DFT results

BEEF-vdW run on Mo6S7Br (R-3), far pair (remark: doubtful: it includes the strain energy of another functional's geometry) finished: pair interaction energy (negative = attractive) = -0.083 eV
vdW-DF2 run on Zn2Au5(0 0 1) surface (C2/c), 3.7 Å film (remark: doubtful: it includes the strain energy of another functional's geometry) finished: surface energy σ = 0.80 J/m²
PBEsol run on In3AlSb4 (P3m1), (11-20) surface, 4.5 Å film finished: ionization potential (IP) = 5.09 eV
BEEF-vdW run on AlB2-type VB2 (P6/mmm), Ta substitutional on vanadium, 1 in 8 finished: density of states within about 0.4 eV of the Fermi energy = 0.419 states/eV per atom
r²SCAN run on Lu2Te3 (R-3), (11-20) surface, 7.3 Å film finished: conduction band minimum below the vacuum level = 3.76 eV
LDA run on V5Ba5O14 (P-3m1) (remark: doubtful: it includes the strain energy of another functional's geometry) finished: E_f = -3.20 eV per atom
r2SCAN+rVV10 run on ZnMg2O3(0 1 0) surface (Cmmm), 12.7 Å film finished: ionization potential (IP) = 4.53 eV
HSE06 run on Co8WTa3 (P3m1) finished: density of states within about 0.4 eV of the Fermi energy = 0.749 states/eV per atom